Computed values

formula & symmetry & case & theory & remark & result \\
\hline
WRhPt & I4mm & (100) surface, 4.1 Å film & DFT (r2SCAN) & - & calculated VBM–CBM gap 0.0 eV \\
Ti$_{3}$Ag$_{3}$S$_{8}$ & R-3m, No. 166 & - & r2SCAN+SOC & - & D(E) averaged from about 0.4 eV below to about 0.4 eV above E$_{F}$ 0.315 states/eV per atom \\
Sn4Si3Ge & P3m1 & - & DFT (r2SCAN) & - & ΔE$_{f}$ 0.1 eV atom⁻¹ \\
Au$_{2}$Ag$_{3}$ & C2/m, No. 12 & neutral interstitial B, 30-atom simulation cell & HSEsol & - & D(E) averaged from about 0.4 eV below to about 0.4 eV above E$_{F}$ 0.241 states/eV per atom \\
Sc$_{2}$IrPt & P4/mmm, No. 123 & - & MACE-MPA-0 (machine-learned potential) & - & ΔE$_{f}$ -1.1 eV atom⁻¹ \\
La$_{5}$Sn$_{3}$O & Fmmm, No. 69 & substitutional Cl impurity at the O site, sublattice concentration 1/4 & DFT (r2SCAN) & - & a-axis lattice constant 12.29 angstrom; unit cell dimension b 12.28 angstrom; unit-cell parameter c 14.84 angstrom; average distance from the dopant site to its 4 nearest neighbors 2.750 angstrom; relative variation of the volume per atom 0.970 % \\
CsScMo2O8 & P-3m1 & W substituting for Mo, 1 in 6 & hybrid DFT (HSE06) & - & calculated widest DOS gap near the Fermi level E$_{F}$ 5.286 eV; calculated highest occupied to lowest unoccupied eigenvalue gap 5.286 eV \\
Rh$_{2}$Ni$_{3}$ & - & (0001)-oriented film, film thickness ~10 Å, {111}-oriented with respect to the parent cubic axes, Pt in place of the outermost Ni & HISS & - & work function 5.9 eV \\
Hf$_{2}$GaC & R3m, No. 160 & substitutional Si impurity at the Ga site, sublattice concentration 1/7 & optB88-vdW & doubtful: it includes the strain energy of another functional's geometry & substitutional energy 0.0 eV \\
BaMgS2 & - & (001) film, about 9 Å thick (on the ordered crystal's own axes), with Sr for the outermost Ba & DFT (LDA) & - & CBM depth below vacuum 2.6 eV \\
LaCo$_{2}$SiP & I4mm, No. 107 & - & DFT-PBEsol & - & lowest Γ-point phonon frequency excluding acoustic modes (imaginary reported as negative) 151.3 1/cm \\
ScGe$_{3}$ & Cmcm, No. 63 & neutral Ge-site vacancy (site 3 of 3), 32-atom simulation cell & DFT-PBEsol & - & D(E) averaged from about 0.4 eV below to about 0.4 eV above E$_{F}$ 0.388 states/eV per atom \\
LiCdPSe$_{4}$ & I-4, No. 82 & (100)-oriented surface, thickness t = 9.3 Å & MACE-MPA-0 (machine-learned potential) & - & E$_{surf}$ 0.2 J/m2 \\
RaCoO$_{6}$At & P312, No. 149 & - & hybrid DFT (HSE06) & - & a-axis lattice constant 5.169 angstrom; unit-cell parameter c 6.047 angstrom; density ρ 7.014 g/cm3; ⟨d$_{NN}$⟩ 2.013 angstrom; shortest interatomic distance 1.910 angstrom \\
HfCo$_{2}$Al$_{5}$ & I4/mmm, No. 139 & - & DFT (r2SCAN) & - & D(E) averaged from about 0.4 eV below to about 0.4 eV above E$_{F}$ 0.393 states/eV per atom \\
TaIrZn2 & I-4m2 & - & r2SCAN+D3(BJ)+SOC & - & ΔE$_{f}$ -0.3 eV atom⁻¹ \\
La3AgSnSe7 & P63 & I substituting for Se (site 2 of 3), 1 in 14 & hybrid DFT (HSE06) & doubtful: the run may have ended in a false, metastable or unconverged electronic or spin state & calculated widest DOS gap near the Fermi level E$_{F}$ 1.234 eV; calculated highest occupied to lowest unoccupied eigenvalue gap 0.000 eV; total spin magnetic moment of the cell 0.000 μ_B; maximum local spin moment 0.000 μ_B \\
Mg$_{5}$In$_{6}$Ga & Immm, No. 71 & - & DFT-PBEsol & - & calculated VBM–CBM gap 0.0 eV \\
La2Pt4CuSi3 & C222 & In substituting for Si (5-fold site), 1 in 9 & DFT (r2SCAN) & - & substitutional energy 0.6 eV \\
MoRh$_{4}$Pt$_{4}$ & I4/mmm, No. 139 & (100)-oriented surface, thickness t = 8.2 Å & r2SCAN+D3(BJ) & - & work function 5.2 eV \\
CdZnO2 & Cmc21 & - & hybrid DFT (HSE06) & - & ΔE$_{f}$ -1.2 eV atom⁻¹ \\
ordered Sn$_{0.4}$Ge$_{0.6}$ & I4$_{1}$, No. 80 & neutral Ge-site vacancy (next to 2 Ge and 2 Sn), 30-atom simulation cell, Sn-rich chemical potentials & PET-MAD-S 1.6 (machine-learned potential) & - & defect formation energy 1.6 eV \\
La$_{3}$FeAl$_{3}$Si$_{2}$ & P-62m, No. 189 & (10-10)-oriented surface, thickness t = 6.1 Å & HISS & - & D(E) averaged from about 0.2 eV below to about 0.2 eV above E$_{F}$ 0.247 states/eV per atom; spin polarisation in the vicinity of the Fermi level -0.76 %; maximum local spin moment 2.841 μ_B \\
In$_{6}$AlP$_{7}$ & Cm, No. 8 & - & hybrid DFT (HSE06) & - & calculated widest DOS gap near the Fermi level E$_{F}$ 1.667 eV; calculated highest occupied to lowest unoccupied eigenvalue gap 1.667 eV \\